glassy InGaZnO4, Ga atom (bonded to 4 O; 3.67 Å from the defect) at interstitial H (charge -1; as a hydroxyl; nearest metals Zn at 2.4 Å, Zn at 2.5 Å, In at 2.6 Å, Zn at 3.0 Å and Ga at 3.4 Å)
functional: r²SCAN
remark: not checked against measurements; a learned potential made the glass; metals trap two of the electrons, and in HSE06 such forms are almost never as stable as charge +1; without the cell's charged background, about 0.2 eV higher per unit of positive charge; with the core hole its sign may differ
initial-state Ga 1s binding-energy shift (relative to its element's mean in the defect-free film): 0.29 eV
initial-state Ga 1s binding-energy shift (relative to the same atom without the defect): 0.23 eV